First-principles data

crystal; symmetry; case; theory; remark; result
MgBa2F6; -; (100)-oriented film, thickness ≈ 8 Å, indices referred to the ordered cell, H substituted for the outermost F; DFT (PBEsol); -; "distance between the outermost atomic planes 6.654 Å; substituent–host NN distance in the slab 2.517 Å"
Ca2SrN2 (11-20) surface; P-3m1, no. 164; 9.8 Å slab; DFT (PBEsol); -; γ_surf 1.1 J m-2
Cr9WMo3; R3m, no. 160; -; DFT (r2SCAN); -; V/N 13 Å^3/atom
Ni4TiZrHfAsP3; Pm, no. 6; -; DFT (PBEsol); -; V/N 14 Å^3/atom
Mo6WNb; P4/mmm, no. 123; V_Mo (q = 0) (site 3 of 3), 32-atom supercell; DFT (PBEsol); -; DOS within ~0.4 eV of EF 0.586 states/eV per atom
CuAu5 (110) surface; P4/mmm, no. 123; 8.1 Å slab; DFT (PBEsol); -; γ_surf 1.3 J m-2
Zn2Pb3S5 (010) surface; C2/m, no. 12; 8.2 Å slab; HSEsol+SOC; -; computed smallest direct gap 1.823 eV
GaIn2NSb2 (11-20) surface; P3m1, no. 156; 8.2 Å slab; hybrid DFT (HSE06); -; computed band-gap energy 0.5 eV
Ga3Cu12Ge; Fmm2, no. 42; -; DFT (r2SCAN); doubtful; alloy formation enthalpy from the Pmmn parent compounds Cu3Ge and Cu3Ga 0.498 meV per atom
lead dioxide (110) surface; C2/m, no. 12; 8.8 Å slab; DFT (PBEsol); -; electron affinity χ 6.5 eV
Zr2TiCu; -; (110) film, about 11 Å thick; DFT-LDA; -; DOS within ~0.2 eV of EF 1.313 states/eV per atom
RhIrMnTa; I-4m2, no. 119; -; TASK; -; "DOS within ~0.4 eV of EF 0.530 states/eV per atom; highest spin magnetic moment among all atomic sites 3.964 Bohr magnetons"
SnHfMg2O6; R3, no. 146; Zr_Hf, sublattice concentration 1/4; r2SCAN-L; doubtful: it includes the strain energy of another functional's geometry; ΔE_sub 0.5 eV
Si4CGe3 (100) surface; I-42m, no. 121; 7.9 Å slab; r2SCAN+SOC; doubtful: it includes the strain energy of another functional's geometry; γ_surf 1.5 J m-2
SnCo2Mn2Ti2Ge; P-4m2, no. 115; -; optB88-vdW; doubtful: it includes the strain energy of another functional's geometry; alloy formation enthalpy from the F-43m parent compounds TiMnCoGe and TiMnCoSn 18.29 meV per atom
In3Cu8Ag; Cm, no. 8; V_In (q = 0) (next to 3 Ag, 12 Cu and 1 In), 36-atom supercell; DFT (PBEsol); -; DOS within ~0.4 eV of EF 0.363 states/eV per atom